DFT results

- Ga2BAs3 [Imm2]: DFT (LDA) (remark: doubtful: it includes the strain energy of another functional's geometry) formation energy from the elements -0.11 eV/atom
- Ta2Al3In [Fmmm]: r2SCAN+SOC electronic DOS in a window of about ±0.2 eV centered on the Fermi energy 0.531 states/eV per atom
- Sr2Pd3In [R-3m]: hybrid DFT (HSE06) bulk modulus B 68 GPa
- Mo2SnC [P-6m2], keeping the Mo2GaC lattice: DFT-PBEsol ρ0λ within the basal plane 6.420 10⁻¹⁶ Ω m², c-axis resistivity scaling figure of merit (ρ0λ) 9.294 10⁻¹⁶ Ω m²